| Formula | Symmetry | Case | Method | Result |
|---|---|---|---|---|
| RuCo2Mg3 | P-3m1 | (11-22) surface | DFT (r2SCAN) | surface energy σ 1.22 J/m^2 |
| Cr2CoGa | P-3m1 | - | DFT (r2SCAN) | net magnetic moment μ 0.09 Bohr magnetons per atom |
| CaCu3CoGe2TaO12 | P-1 | - | hybrid DFT (HSE06) | calculated smallest valence-to-conduction band separation at the same k-point 3.61 eV; ρ 6.90 g cm⁻³ |
| NbRbO3 | Cc | - | r2SCAN, harmonic | min. optical phonon freq. at Γ (DFT-r2SCAN, neg. if imag.) 29 cm^-1; highest zone-centre mode frequency from r²SCAN, neglecting LO–TO splitting 842 cm^-1; lowest phonon frequency at cell-doubling wave vectors from r2SCAN (negative values denote imaginary modes) 27 cm^-1; largest imaginary phonon frequency (r2SCAN, given as negative, 0 if none) 0 cm^-1; highest lattice vibrational frequency from the r2SCAN meta-GGA 853 cm^-1; r2SCAN phonon frequency averaged over all modes 316 cm^-1 |
| CrO | Cccm | - | r2SCAN+U | net magnetic moment μ 0.00 Bohr magnetons per atom |
| ZrAsF | P4/nmm | - | r2SCAN+rVV10 | formation enthalpy -2.29 eV per atom |
| Au4Ag2Ra | C2/m | - | DFT (r2SCAN) | ρ 12.67 g cm⁻³; formation energy ΔEcp relative to the most competing phases 23 meV atom⁻¹; cohesive energy Ec 3.33 eV per atom; DOS(EF) 0.24 per eV per atom |
| IrCoTi4 | P4_2/mmc | - | DFT (r2SCAN) | net magnetic moment μ 0.01 Bohr magnetons per atom |
| Ni2GeTe5 | P-3m1 | - | r2SCAN+rVV10 | atomic volume 23.9 Å³ per atom |
| WC-type VN | - | (11-21) surface | DFT (r2SCAN) | surface energy σ 3.63 J/m^2 |
| Pd5Ni | P-3m1 | double counting: fixed, bands: pbesol, kelvin: 600 | PBEsol+DMFT at 600 K with a fixed double counting, paramagnetic | DMFT gap in the paramagnetic phase 0.0 eV; DMFT quasiparticle mass enhancement m*/mb 1.50; γ_DMFT per f.u. 50.3 mJ/(mol K²); largest PM-state long-lived site magnetic moment along one axis calculated with DMFT 0.67 μB; largest instantaneous local magnetic moment along one axis from DMFT 1.09 μB |
| TiBaAs2 | P2_1/m | - | DFT (r2SCAN) | formation enthalpy -1.11 eV per atom |